DFT results

With HSE06, we obtain for NbTiCN in P2/m an E_form of -1.19 eV per atom. With r2SCAN, we obtain for wolframite-type ScTaO₄ an E_form of -3.51 eV per atom. Calculations on SrCaNb2N2O4 in I4mm with HSE06 yield an E_form of -2.34 eV per atom. With PET-OMAD-S (machine-learned potential), we obtain for TaNbSi in Fmmm an E_form of -0.61 eV per atom. With r2SCAN+D3(BJ), we obtain for Rb₂SnTeO₆ in R3 (remark: doubtful: it includes the strain energy of another functional's geometry) an E_form of -1.69 eV per atom. With HSE06, we obtain for ZrTi₂O in Imma (remark: doubtful: the cells may differ in a second way, such as a distortion that only some of them made, so their differences needn't come from the stated change) an E_form of -1.50 eV per atom. Calculations on LaPtGe₂Sn in I4mm with HSE06 yield an E_form of -0.78 eV per atom. With rev-vdW-DF2, we obtain for Hf2TiSe4S2 in C2/m (remark: doubtful: it includes the strain energy of another functional's geometry) an E_form of -1.46 eV per atom. Calculations on ordered NaAuSe₁.₅S₀.₅ in Amm2 with WC (remark: doubtful: it includes the strain energy of another functional's geometry) yield an E_form of -0.45 eV per atom. With r2SCAN, we obtain for Y₂Rh₂PbSi in Imma an E_form of -0.82 eV per atom. Calculations on NaGaO₂ in I4̄2d with LDA (remark: doubtful: it relaxed to a cell whose proportions differ from the given one's by over 8%) yield an E_form of -2.16 eV per atom. Calculations on YOH in R3̄m with PBEsol yield an E_form of -2.34 eV per atom.